DFT results

crystal  symmetry  system  functional  result
CN3V4  Pm-3m  [001] axis strained uniaxially by -3.6%  r2SCAN meta-GGA  cell volume per atom 8.5 Å^3/atom
GeO4Sn  P-42_1m  shear strain of +1.5% between the [001] and [110] directions  HSE06@PBE  computed minimum direct energy gap 2.786 eV